DFT results

## bare TiN(100) surface, ordered monolayer of the alkyne C12H5F17 (R-C≡CH → RCC* + ½ H2, R = 1H,1H,2H,2H-perfluorodecyl), 2.8 × 10¹⁴ molecules/cm², 1 per cell
rev-vdW-DF2 results
remark: this kind of calculation missed its lab check
monolayer height, measured from the uncoated surface's highest atom to the molecules' highest atom with H omitted: 12.4 Å